crystal; case; functional; remark; result
a-Al2O3/a-InGaZnO4 interface with a nearby oxygen vacancy; 2.0 Å into the amorphous Al2O3 from interface 1, at a site bonded to 2 Al + 1 In; DFT-HSE06; "one site in one model; one charge is only metastable; a lower structure may be missing; this method missed its lab check"; "+2/+1 CTL referenced to the VBM of amorphous InGaZnO4 3.46 eV; (+2/+1) charge transition level below the CBM of amorphous InGaZnO4 -0.84 eV; +2/+1 CTL referenced to the VBM of amorphous Al2O3 3.15 eV; (+2/+1) charge transition level below the CBM of amorphous Al2O3 2.29 eV; +2/0 CTL referenced to the VBM of amorphous InGaZnO4 2.92 eV; (+2/0) charge transition level below the CBM of amorphous InGaZnO4 -0.29 eV"
tungsten substituting for gallium together with added hydrogen near the amorphous SiO2/amorphous InGaZnO4 interface; 6.1 Å into the amorphous InGaZnO4 from interface 1; HISS; "one site in one model; the glass itself may hold the carrier; the passivant doesn't stay bonded at the defect; includes a wider rearrangement of the stack; an unsure charge correction; the same calculation in HSE06 missed its lab check"; "+4/+3 CTL referenced to the VBM of amorphous InGaZnO4 2.80 eV; +3/+2 CTL referenced to the VBM of amorphous InGaZnO4 3.55 eV"
O interstitial near the amorphous HfO2/amorphous InGaZnO4 interface; 0.5 Å into the amorphous HfO2 from interface 1, bonded to 1 O + 1 Zn at charge +2, bonded to 1 Hf + 1 In + 1 Zn at charge -2; TASK; "one site in one model; includes a wider rearrangement of the stack; the defect moves or rebonds away from this site; not converged with the cell's size; its depth differs with its charge; the same calculation in HSE06 missed its lab check"; 0/-2 CTL referenced to the VBM of amorphous InGaZnO4 1.24 eV